Si(100)-(2×1), with one NH2 and one H on each dimer, and every NH2 on the same side of the row, recoil ejection of SiH from the surface, individual trajectory after a 9.659 eV surface-normal kick toward the vacuum on SiH as a whole, linked to the slab by 3 Si–Si bonds, its Si located 2.28 Å below the uppermost atom, 1.18 nm² cell at 0 K by r2SCAN molecular dynamics → greatest force pulling the SiH back 5.01 eV/Å, rise of the SiH at the greatest force 1.14 Å, angle of its flight from the normal (as the SiH comes clear) 46 degrees, kinetic energy of its lateral motion (as the SiH comes clear) 0.41 eV, kinetic energy of its rotation and vibration (as the SiH comes clear) 0.18 eV, kinetic energy of the slab (as the SiH comes clear) 0.98 eV